Calculated properties

MoV3S4Se4 in P3m1 | rev-vdW-DF2 | theoretical density: 5.187 g/cm^3 | mean distance to the closest neighbouring atom: 2.420 angstrom | length of lattice vector a: 3.244 angstrom | c-axis lattice parameter: 24.34 angstrom | average of the 6 shortest interatomic distances from the V site: 2.431 angstrom